Q: What does optB86b-vdW give for Si<sub>2</sub>Se in Pmmn, no. 59?
A: The calculated band gap E<sub>g</sub> is 0.00 eV.